transition-state theory on r²SCAN+rVV10 gives MoO2Cl2 adsorbed on a full inhibitor layer of benzotriazole (bound by benzotriazole + OH* → C6H4N3* + H2O; 2.1 per nm²), less one molecule per cell, on amorphous SiO2 with 4.1 OH per nm² (1.45 nm² cell) (remark: not checked against measurements; a better pose may have been missed; one patch of a glass that a learned potential made; the reference layer relaxed to a lower form; the slab has a lower form; with estimated vibrations) a Arrhenius activation energy of molecular desorption (400 °C) of 0.85 eV, a log10 of the prefactor of molecular desorption in s⁻¹ (400 °C) of 17.5, a log10 of the rate constant of molecular desorption in s⁻¹ (250 °C) of 9.3, a log10 of the rate constant of molecular desorption in s⁻¹ (400 °C) of 11.1 and a log10 of the rate constant of molecular desorption in s⁻¹ (550 °C) of 12.3.